{"formula": "Sr-doped monoclinic HfO2 (P21/c) with 3.12% of cation sites doped, charge-compensating O vacancies on 1.56% of O sites and uncompensated O vacancies on a further 1.56%", "case": "zero pressure, one Hf31SrO62 SQS", "xc": "r2SCAN+rVV10", "remark": "not checked against measurements", "εr^S (static, mean)": 17.5, "average high-frequency dielectric constant ε∞": 4.70, "lowest principal static dielectric constant at constant strain": 14.4, "intermediate principal clamped static permittivity ε^S": 18.4, "highest principal static relative permittivity at constant strain": 19.6}
{"formula": "adsorbate-free bixbyite-structure In2O3(111)", "case": "band of the Hf-Cl stretch of Cl bonded to Hf (the lower in wavenumber of 2 such; one mode per cell) at the reacting site after the step HfCl4 → HfCl3* + Cl*, cell area 1.8 nm²", "xc": "r2SCAN+rVV10", "remark": "the product may have lower forms", "average interatomic distance in the bonds that stretch [angstrom]": 2.364, "Cartesian harmonic force constant k coupling the two atoms along their bond [eV/Å²]": 11.2}
{"formula": "a single Si adatom on Ir(100)", "xc": "PBEsol", "remark": "not checked against measurements", "atomic adsorption energy with respect to the isolated atom (negative means binding) [eV]": -7.358}
{"formula": "Si_C near the SiO2/4H-SiC polar-face interfaces (model 3)", "case": "SiC side of interface 1 between Si-face 4H-SiC(0001) and SiO2, depth 3.8 Å, site with bonds to 4 Si", "xc": "HSE06", "remark": "one site in one model; this method missed its lab check", "+1/0 trap level above the valence band edge of 4H-SiC [eV]": 0.28, "+1/0 transition level below the CBM of 4H-SiC [eV]": 2.86, "(+1/0) charge transition level above the VBM of amorphous SiO2 [eV]": 2.75, "(+1/0) charge transition level below the CBM of amorphous SiO2 [eV]": 4.73}